Q: What does hybrid DFT (HSE06) give for Pb substituting for In (site 3 of 3) in Ba2Mg3In4Al (P-4m2) (1 in 16)?
A: The DOS near E_F (about ±0.4 eV) is 0.356 states/eV per atom.

Q: What does DFT (r2SCAN) give for a Se-for-Te substitution (site 1 of 2) in mitrofanovite Pt₃Te₄ (1-in-16 replacement)?
A: The DOS near E_F (about ±0.4 eV) is 0.317 states/eV per atom.